Simulation summary

crystal	space group	system	method	substitution energy E$_{sub}$ [eV]
Zn2SiO4	I-42d	Be substituting for Zn, 1 in 8	PET-OMat-S+D3(BJ) (machine-learned potential)	-2.1
Pt5S5Se3Te2	P3m1	I substituting for Se (site 1 of 3), 1 in 9	r2SCAN+D3(BJ)	0.6